DFT results

compound, symmetry, theory, atomic volume [Å3/atom]
ordered Cd0.25Mg0.75S0.25Se0.75, "R3m, no. 160", PET-OMAD-S+D3(BJ) (machine-learned potential), 25